1. loss of CH3* from Al(CH3)* to leave Al* on the Ru(0001) facet: rev-vdW-DF2 (remark: this method puts whole depositions too far uphill) ΔE_r (each adsorbed species calculated separately) 0.19 eV
2. bridged organosilica glass (SiCOH) with 25% CH2 and 75% O bridges (simulated as Si32C16O48H32), reaction Si-O + H2 → Si-H + H-O of one molecule with one Si-O bond, single site chosen for a low-energy transition state: bond length 1.63 Å, Si under attack with 3 O and 1 C neighbors, departing O with 2 Si neighbors and a bond angle of 127°: rev-vdW-DF2 on r²SCAN+rVV10 geometries (remark: the same calculation in r2SCAN+rVV10 missed its lab check on reaction energies; the glass is a bond-switching model) reaction energy relative to the gas-phase molecule and the pristine glass (negative = exothermic) 1.60 eV
3. a-SiO2 (1.4 free OH nm⁻²), etch step (*O)3Si(OH) + HF(g) → (*O)2SiF(OH) + *OH (HF breaking the Si-O back bond), at the silicon atom originally bound to oxygen at 1.62, 1.64, 1.64 and 1.66 Å, with the 1.64 Å bond being cleaved, 1.45 nm² slab model: HSE06-D3(BJ)//r²SCAN+rVV10 (remark: not checked against measurements; one patch of a glass that a learned potential made; one site of one small amorphous model; the surface is metastable, as it has a lower form) E_rxn (product minus isolated reactants) 0.04 eV, reaction energy from separated reactants to product at the most favorable site found -2.21 eV
4. reaction MoO(PhEt)* → Mo(PhEt)* + O* on Mo(321), PhEt: ethylbenzene: r²SCAN+rVV10//rev-vdW-DF2 (remark: this method puts whole depositions too far uphill) ΔE_r (each adsorbed species calculated separately) 0.07 eV
5. the reaction Ti(NH)F2* → TiF2* + NH* on N/Ti-terminated TiN(100): optB88-vdW//rev-vdW-DF2 (remark: this method puts whole depositions too far uphill) ΔE_r (each adsorbed species calculated separately) 1.66 eV
6. CH3C(N)CHO(ads) → CH3C(CH)N(ads) + O(ads) on the Cu(111) surface: r²SCAN+rVV10//rev-vdW-DF2 (remark: not checked against measurements) ΔE_r (each adsorbed species calculated separately) 0.64 eV
7. the reaction AlCl3* → AlCl2* + Cl* on Al/Co-terminated CoAl(110): r²SCAN+rVV10//rev-vdW-DF2 (remark: this method puts whole depositions too far uphill; the slab's lower magnetic state isn't used) ΔE_r (each adsorbed species calculated separately) -0.63 eV
8. SiI3CH3* → CH3* + SiI3* on Si-terminated tetragonal MoSi2(112): RPBE//rev-vdW-DF2 (remark: not checked against measurements) ΔE_r (each adsorbed species calculated separately) -1.24 eV
9. reaction HN(CH3)2(a) → CH3NHCH2(a) + H(a) on RhSi(011) in the MnP structure with Si termination (axes b < a < c): RPBE//rev-vdW-DF2 (remark: not checked against measurements) ΔE_r (each adsorbed species calculated separately) 0.68 eV
10. elementary step CH2CH(ad) → CH2(ad) + CH(ad) on ε-TaN(10-11) terminated by N atoms: optB88-vdW//rev-vdW-DF2 (remark: not checked against measurements) ΔE_r (each adsorbed species calculated separately) -0.64 eV
11. conversion of adsorbed CHC and adsorbed oxygen into adsorbed C2 and adsorbed OH on Ir(211): rev-vdW-DF2 (remark: not checked against measurements) ΔE_r (each adsorbed species calculated separately) 0.49 eV
12. hydrogen-terminated Si(001)-2×1 surface with SB steps in the rebonded configuration, reaction H(g) + H* → H2(g) (abstraction by a radical) at a surface Si atom that is rebonded to a step, in-plane supercell area 4.73 nm²: HSE06-D3(BJ)//r²SCAN+rVV10 with a ωB97M-V cluster correction (remark: not checked against measurements) E(separated products) − E(separated reactants) -1.05 eV, ΔE_rxn from the separated reactants to the adsorbed products, prior to desorption -1.07 eV, desorption energy of the gaseous product 0.03 eV